With r2SCAN shifted to the HSE06 gap, we obtain for EuF6Na3 (R-3) a photon energy hν at the 1 per micron onset of direct absorption of 7.11 eV, a calculated absorption onset relative to the band gap of 1.88 eV, a photon energy hν at the 10 per micron onset of direct absorption of 8.51 eV, a direct optical absorption coefficient α at λ = 589 nm of 0.00 per μm and a theoretical maximum power conversion efficiency of a 0.5 μm thick solar cell from direct absorption of 0.0 %.

With r2SCAN shifted to the HSE06 gap, we obtain for Ag2CaF8 (I422) a photon energy hν at the 1 per micron onset of direct absorption of 3.78 eV, a calculated absorption onset relative to the band gap of 0.37 eV, a photon energy hν at the 10 per micron onset of direct absorption of 4.20 eV, a direct optical absorption coefficient α at λ = 589 nm of 0.00 per μm and a theoretical maximum power conversion efficiency of a 0.5 μm thick solar cell from direct absorption of 0.4 %.

Calculations on C11H9F3RuS (P-1) with r2SCAN+rVV10 shifted to the HSE06 gap yield a photon energy hν at the 1 per micron onset of direct absorption of 5.33 eV, a calculated absorption onset relative to the band gap of 0.12 eV, a photon energy hν at the 10 per micron onset of direct absorption of 5.53 eV, a direct optical absorption coefficient α at λ = 589 nm of 0.00 per μm and a theoretical maximum power conversion efficiency of a 0.5 μm thick solar cell from direct absorption of 0.0 %.

With r2SCAN+rVV10 shifted to the HSE06 gap, we obtain for C6H10Cl6N4Sn (P2_1/c) a photon energy hν at the 1 per micron onset of direct absorption of 4.41 eV, a calculated absorption onset relative to the band gap of 0.53 eV, a photon energy hν at the 10 per micron onset of direct absorption of 4.77 eV, a direct optical absorption coefficient α at λ = 589 nm of 0.00 per μm and a theoretical maximum power conversion efficiency of a 0.5 μm thick solar cell from direct absorption of 0.0 %.

Calculations on H6K2O6Pd (R-3) with r2SCAN shifted to the HSE06 gap yield a photon energy hν at the 1 per micron onset of direct absorption of 4.09 eV, a calculated absorption onset relative to the band gap of 0.30 eV, a photon energy hν at the 10 per micron onset of direct absorption of 4.94 eV, a direct optical absorption coefficient α at λ = 589 nm of 0.00 per μm and a theoretical maximum power conversion efficiency of a 0.5 μm thick solar cell from direct absorption of 0.0 %.

Calculations on C14H7N4O12Rb (P-1) with r2SCAN+rVV10 shifted to the HSE06 gap yield a photon energy hν at the 1 per micron onset of direct absorption of 3.69 eV, a calculated absorption onset relative to the band gap of 0.10 eV, a photon energy hν at the 10 per micron onset of direct absorption of 4.56 eV, a direct optical absorption coefficient α at λ = 589 nm of 0.00 per μm and a theoretical maximum power conversion efficiency of a 0.5 μm thick solar cell from direct absorption of 0.5 %.

With r2SCAN shifted to the HSE06 gap + SOC, we obtain for Cs3F6K2Tl (C2/m) a photon energy hν at the 1 per micron onset of direct absorption of 5.23 eV, a calculated absorption onset relative to the band gap of 0.16 eV, a photon energy hν at the 10 per micron onset of direct absorption of 5.34 eV, a direct optical absorption coefficient α at λ = 589 nm of 0.00 per μm and a theoretical maximum power conversion efficiency of a 0.5 μm thick solar cell from direct absorption of 0.0 %.

Calculations on Cl3Rb2Tl (Immm) with r2SCAN+rVV10 shifted to the HSE06 gap yield a photon energy hν at the 1 per micron onset of direct absorption of 4.99 eV, a calculated absorption onset relative to the band gap of 0.08 eV, a photon energy hν at the 10 per micron onset of direct absorption of 5.02 eV, a direct optical absorption coefficient α at λ = 589 nm of 0.00 per μm and a theoretical maximum power conversion efficiency of a 0.5 μm thick solar cell from direct absorption of 0.0 %.

With r2SCAN+rVV10 shifted to the HSE06 gap, we obtain for CrCsP2S4Se3 (C2) a photon energy hν at the 1 per micron onset of direct absorption of 2.83 eV, a calculated absorption onset relative to the band gap of 0.08 eV, a photon energy hν at the 10 per micron onset of direct absorption of 3.22 eV, a direct optical absorption coefficient α at λ = 589 nm of 0.00 per μm and a theoretical maximum power conversion efficiency of a 0.5 μm thick solar cell from direct absorption of 6.4 %.

With r2SCAN shifted to the HSE06 gap, we obtain for AgO3Y (Pbcm) a photon energy hν at the 1 per micron onset of direct absorption of 3.05 eV, a calculated absorption onset relative to the band gap of 0.05 eV, a photon energy hν at the 10 per micron onset of direct absorption of 3.27 eV, a direct optical absorption coefficient α at λ = 589 nm of 0.00 per μm and a theoretical maximum power conversion efficiency of a 0.5 μm thick solar cell from direct absorption of 4.1 %.

Calculations on YbYV2O8 (I-4m2) with r2SCAN shifted to the HSE06 gap yield a photon energy hν at the 1 per micron onset of direct absorption of 4.51 eV, a calculated absorption onset relative to the band gap of 0.02 eV, a photon energy hν at the 10 per micron onset of direct absorption of 7.36 eV, a direct optical absorption coefficient α at λ = 589 nm of 0.00 per μm and a theoretical maximum power conversion efficiency of a 0.5 μm thick solar cell from direct absorption of 0.0 %.

Calculations on C8H12CuN2O8S2 (P2_1/c) with r2SCAN+rVV10 shifted to the HSE06 gap yield a photon energy hν at the 1 per micron onset of direct absorption of 4.40 eV, a calculated absorption onset relative to the band gap of 0.17 eV, a photon energy hν at the 10 per micron onset of direct absorption of 4.46 eV, a direct optical absorption coefficient α at λ = 589 nm of 0.00 per μm and a theoretical maximum power conversion efficiency of a 0.5 μm thick solar cell from direct absorption of 0.0 %.